Simulation summary

[RPBE//rev-vdW-DF2] TiBr4 adsorbed on Al-terminated γ-TiAl(110) precovered with 7.3 Br per nm², in-plane cell area 1.37 nm² (remark: the same calculation in rev-vdW-DF2 missed its lab check on clean surfaces; the surface itself rearranges; an adsorbed state may be short-lived; the layer has a lower arrangement that the search missed; may include a further rebuilding of the surface): adsorption energy (negative if bound) = 0.62 eV
[DD-PBE0] interstitial O2 in amorphous InGaZnO_x (In:Ga:Zn = 4:2:3) (remark: a learned potential made the glass; not checked against measurements, and a related check on crystals missed): standard deviation over sites beside voids of the transition level (0/-2) = 0.24 eV
[DFT (r2SCAN)] amorphous In-Ga-Zn oxide (In:Ga:Zn = 2:3:1), O atom (bonded to 1 Ga and 2 Zn; 2.67 Å from the defect) at an O vacancy holding one H (charge +1; as H on metal; the missing O was bonded to 2 In and 1 Ga; nearest metals Ga at 1.9 Å, In at 1.9 Å, In at 2.5 Å, Ga at 2.9 Å and Zn at 3.0 Å) (remark: not checked against measurements; a learned potential made the glass; without the cell's charged background, about 0.2 eV higher per unit of positive charge; with the core hole its sign may differ): initial-state O 1s binding-energy shift (relative to its element's mean in the defect-free film) = 0.14 eV, initial-state O 1s binding-energy shift (relative to the same atom without the defect) = 0.21 eV
[r2SCAN-D4//ωB97X-D3(BJ)] oxidative addition reaction IrCl3 + SiH2Cl2 → IrH(SiHCl2)Cl3 in the gas phase (remark: the same calculation in ωB97M-V missed its lab check on activation energies; strong spin-orbit coupling is left out): transition-state enthalpy at 298 K (relative to the separated reactants, triplet path, step 2 of 2) = -83.1 kJ/mol
[LDA on rescaled PBEsol geometries] tungsten silicide, (5 4 -3) facet, C11b structure, unreconstructed, vicinal to (110) (remark: not checked against measurements): work function = 4.55 eV
[ωB97X-D3(BJ)] SiHCl2CH2CH3 + Zn(C2H5)2 → SiHCl(CH2CH3)2 + Zn(C2H5)Cl (gas-phase ligand exchange): activation entropy at 298 K and 1 bar (from separated reactants, singlet path) = -193.9 J/(mol K), zero-point contribution to the activation enthalpy (from separated reactants, singlet path) = 2.6 kJ/mol
[HSE06 ΔSCF on r2SCAN+rVV10 geometries] bare AlN(10-10) surface, surface Al atom (bonded to 3 N, and to Ru of the adsorbate; 0.2 Å below the adsorbate-free surface's top heavy atom; one of 2 alike) beside adsorbed RuCp2 (with a ligand detached from its metal), adsorbed at a surface density of 1.08 × 10¹⁴ per cm² (remark: its lab check passed, but had no case like this; partly dissociated, with a bond stretched by over 18%): core-level Al 2p3/2 binding-energy shift (relative to the substrate's own line) = 0.84 eV
[LAK on r2SCAN geometries] amorphous In-Zn oxide (In:Zn = 1:3), Zn atom (bonded to 4 O; 3.55 Å from the defect) at interstitial H (charge -1; as a hydroxyl; nearest metals Zn at 2.3 Å, Zn at 2.4 Å, Zn at 2.4 Å, In at 2.7 Å and Zn at 2.8 Å) (remark: such values missed their lab check; a learned potential made the glass; it may ionize in a larger cell; metals trap two of the electrons, and in HSE06 such forms are almost never as stable as charge +1; includes a lasting rearrangement of the glass): quadrupole coupling C_Q of ⁶⁷Zn = -22.1 MHz
[HISS] germanium, complex of gallium on a lattice site and indium on a lattice site, total magnetic moment 0 μB for q = 0 and 1 μB for q = -1 (remark: the pair isn't bound at some charges; from an extrapolated curve; such barriers missed their lab check, and real ones can be far lower): classical capture barrier from the configuration-coordinate curves (electron capture at charge 0) = 0.27 eV, classical capture barrier from the configuration-coordinate curves (hole capture at charge -1) = 0.03 eV
[r2SCAN+rVV10//rev-vdW-DF2] the reaction Ni(tmeda)Cl2* → NiCl2* + tmeda* on Ni/Si-terminated NiSi(111) precovered with 2.6 H per nm², 1.54 nm² cell, tmeda: tetramethylethylenediamine (remark: the same calculation in rev-vdW-DF2 missed its lab check on clean surfaces' barriers; an adsorbed state may be short-lived; the path may rise further; only an estimate, as no saddle converged; may be bound too weakly, as this method favours another spin): activation barrier from the adsorbed reactant = 0.35 eV
[DFT (r2SCAN)] 4H-SiC in P63mc, F on C's site next to Sc on Si's site, 4H polytype, charge +2, C1 symmetry, atom: the defect's F, with 2 Si and 1 Sc as neighbours: single-atom (Einstein) wavenumber (stiffest axis, with all other atoms held) = 422 cm-1, single-atom (Einstein) wavenumber (middle axis, with all other atoms held) = 249 cm-1, single-atom (Einstein) wavenumber (softest axis, with all other atoms held) = 205 cm-1
[ωB97M-V//ωB97X-D3(BJ)] reactant complex of the gas-phase insertion Pt(MeCp)(CH3)3 + SiHCl → Pt(SiHClCH3)(MeCp)(CH3)2, multiplicity: singlet (remark: not checked against measurements): enthalpy at 298 K relative to the separated reactants = -25.4 kJ/mol